Simulation summary

r²SCAN gives Y3Au2Ga3 [Cmcm] a density of 8.43 g cm⁻³, a ΔE vs. competing phases of 20 meV atom⁻¹, a cohesive energy per atom of 4.32 eV per atom and a density of states at the Fermi level of 0.42 per eV per atom.

HSE gives TiSnO₄ [P4̄2₁m] a computed smallest direct gap of 3.53 eV, a density of 5.72 g cm⁻³ and a ΔE vs. competing phases of 52 meV atom⁻¹.